At the DFT-PBEsol level, a (100) slab of Ba2CdSb2 in No. 36 (7.3 Å thick) shows a surface energy of 0.72 J/m².

According to HISS, FeCo2PtN in No. 123 has a largest spin moment on one atom of 3.229 μB.

According to rVV10, a (111) slab of neptunium dihydride (NpH2) in No. 225 (14.8 Å thick) (remark: not the ground state) has a density of states within about 0.2 eV of the Fermi level of 0.921 states/eV per atom, a spin polarisation near the Fermi level of 68.77 % and a largest spin moment on one atom of 3.031 μB.

According to DFT-r2SCAN, a neutral C vacancy in RbAmCO5 in P63/mmc (48-atom cell, from the pure elements) (remark: doubtful: it includes the strain energy of another functional's geometry) has a defect formation energy of 6.29 eV.

According to DFT-r2SCAN, a (010) slab of Co2PdNi3 in No. 12 (11.4 Å thick) (remark: doubtful) has a density of states within about 0.2 eV of the Fermi level of 0.917 states/eV per atom.

At the DFT-HSE06 level, the Hg_Al defect in Y2CoAl in No. 123 (sublattice concentration 1/8) shows a density of states within about 0.4 eV of the Fermi level of 0.403 states/eV per atom, a spin polarisation near the Fermi level of 19.11 %, a net spin moment of the cell of 7.751 μB and a largest spin moment on one atom of 1.793 μB.

According to MS-B86bl, a (100) slab of CdC4N2H4Cl2 in No. 12 (5.8 Å thick) has an electron affinity of 3.79 eV.

According to DFT (LDA), In substituting for Ge in Sr2GeO4 in P21/c (1 in 4) has a net spin moment of the cell of 1 μB and a largest spin moment on one atom of 0.529 μB.

According to DFT-PBEsol, Au2CuPbTe4 in Fmm2 has a volume of 30.4 Å³ per atom.

At the DFT-r2SCAN level, Hf substituting for Ta in ZnTa2O6 in P42/mnm (1 in 8) (remark: doubtful) shows a substitution energy of 0.97 eV.

According to MS-PBEl, the Te_Sn^{0} defect in SnMoTe4 in No. 187 (cell size N_atoms = 24) has a density of states within about 0.4 eV of the Fermi level of 0.346 states/eV per atom.

According to DFT-HSE06, the In_Ge defect (site 1 of 2) in Pd2Ge in No. 157 (sublattice concentration 1/9) (remark: doubtful: it includes the strain energy of another functional's geometry) has a substitution energy of 0.87 eV.